Simulation summary

Calculations on the reaction O-H* + SiH3Me → O-SiH2Me* + H2 (SiH3Me = methylsilane) on amorphous Si2N2O with 1.7 NH2, 3.4 OH and 3.4 NH per nm² (1.18 nm² cell, gas at 10 Pa) with transition-state theory on rev-vdW-DF2//r2SCAN+rVV10 (remark: this method missed its lab check on sticking probabilities; its edge-sharing tetrahedra may be unusually reactive; one patch of a glass that a learned potential made; the slab has a lower form) yield a Arrhenius activation energy of the reaction from the adsorbed state (250 °C) of 1.22 eV, a log10 of the rate constant of the reaction from the adsorbed state in s⁻¹ (250 °C) of -0.4, a log10 of the reverse rate constant in s⁻¹ (250 °C) of -6.9 and a log10 of the reaction probability per collision (250 °C) of -13.1.

With DFT-LDA, we obtain for tetragonal (P42/nmc) Hf0.5Zr0.5O2 with Al on 6.25% of the cation sites, Ga on 6.25% of the cation sites and compensating vacancies on 3.12% of the O sites (stress-free, one quasi-random Hf14Zr14Al2Ga2O62 cell) (remark: not checked against measurements; the tetragonal cell is distorted, and is tetragonal only on average) a shortest edge of the pseudocubic cell of 4.996 Å, a middle edge of the pseudocubic cell of 5.032 Å and a longest edge of the pseudocubic cell of 5.132 Å.

With ωB97M-V//ωB97X-D3(BJ), we obtain for the gas-phase ion-pair formation e⁻ + BMe2(SiCl3) → BMe2⁺ + SiCl3⁻ + e⁻ (remark: not checked against measurements) a thermochemical threshold energy at 0 K of 6.75 eV.

With DD-RSH-CAM, we obtain for a Pb-on-Ga substitution (Pb_Ga) in ZB gallium monoarsenide (remark: this method missed its lab check) a highest stable charge of 1 e.

With r2SCAN+rVV10, we obtain for a surface Ir atom (bonded to 9 Ir; level with the surface's top heavy atom; one of 16 alike) of bare Ir(111) a shortest bond length Ir-Ir of 2.68 Å and a longest bond length Ir-Ir of 2.71 Å.

With r2SCAN with semicore states, we obtain for an O atom (bonded to 1 In, 1 Ga and 1 Zn at 1.83 to 2.06 Å) in amorphous InGaZnO4 of low density (5.24 g/cm³) (defect-free, quenched sample 6) (remark: such values missed their lab check; a learned potential made the glass) a quadrupole coupling C_Q of ¹⁷O of 5.10 MHz.

With ωB97X-D3(BJ), we obtain for gaseous IrF3Cl⁻ (triplet, anion of: chlorotrifluoroiridium) a highest Hirshfeld spin population on one F atom of 0.16 and a Hirshfeld spin population on the Cl atom of 0.05.

Calculations on gaseous Ir(Me-amd)(CO) (name: carbonyl(N,N'-dimethylacetamidinato)iridium) with ωB97M-V//ωB97X-D3(BJ) yield a change in the cation's energy on relaxing from the neutral's geometry of -0.33 eV and a change in the anion's energy on relaxing from the neutral's geometry (the anion is rearranged) of -0.44 eV.

Calculations on the C–Ne pair (neutral atoms, isolated) (lowest electronic state found, head-on collision, vs. center-of-mass energy) with scalar-relativistic Hartree-Fock (remark: not checked against measurements) yield a distance of closest approach (at 1000 eV) of 0.2438 Å and a distance of closest approach (at 3000 eV) of 0.1332 Å.

Calculations on gaseous AlH2Me (name: dihydrido(methyl)aluminium) with PBE0-D3(BJ)//ωB97X-D3(BJ) yield a vertical ionization energy of 10.34 eV and an adiabatic ionization energy of 9.44 eV.

With B3LYP-D4/C-PCM, we obtain for the second intermediate in the aqueous cleavage of the Si-O bond of SiF2-O in the ring SiF2O(SiH2O)2 (a cluster model of strained SiO2) by acid hydrolysis with H3O⁺ (3 further explicit waters, etchant at 1 mol/L, associative path; at this point: adduct) a Si-O distance (bond to the leaving group) of 2.036 Å.

Calculations on a freestanding HfO₂ membrane with (001) faces and 6 cation layers, derived from the monoclinic P21/c polymorph (biaxial strain ε = -3%, bare surfaces) with HSE06 on r2SCAN+rVV10 geometries (remark: not checked against measurements; the k-mesh can miss a band edge) yield an electron affinity (from the bulk band edge, mean of both faces) of 3.03 eV.